Simulation summary

Within MACE-MPA-0 (machine-learned potential), V<sub>6</sub>RuMo in Amm2 is found to have a formation enthalpy of -0.19 eV/atom.
Nb<sub>3</sub>Pd in Cmmm was studied in WC (remark: doubtful: it includes the strain energy of another functional's geometry), where its formation enthalpy equals -0.18 eV/atom.
Within PBEsol, BaPtZnGa<sub>2</sub> in I-4m2 is found to have a formation enthalpy of -0.52 eV/atom.
Within r²SCAN+SOC, Mo<sub>2</sub>CuAl<sub>9</sub> in P312 is found to have a formation enthalpy of -0.19 eV/atom.
InAl3P2As2 in Cmm2 was studied in HSE06, where its formation enthalpy equals -0.58 eV/atom.
Na<sub>2</sub>IrNi in R3m was studied in HSE06+D3(BJ), where its formation enthalpy equals 0.44 eV/atom.
RbRhTe<sub>2</sub> in R-3m was studied in PBEsol, where its formation enthalpy equals -0.60 eV/atom.
Within PBEsol, CaIrRuSn<sub>2</sub> in I-4m2 is found to have a formation enthalpy of -0.28 eV/atom.